## Sn2Al3RhLa3 in P-62m, hexagonal, (10-10) slab, 6.4 Å thick film
rev-vdW-DF2 results
work function: 3.43 eV

## FeCo5Al6 in Cmmm
r2SCAN results
ΔHf: -0.49 eV atom⁻¹

## SrCa2Pd2 in P4/mbm, (100) surface, 11.8 Å film
r2SCAN+SOC results
surface energy: 0.68 J m-2

## PdSn4 in C2/m, Pt substituting for Pd, 1 in 6
rev-vdW-DF2 results
near-Fermi-level density of states (DOS, window half-width ≈ 0.4 eV): 0.442 states/eV per atom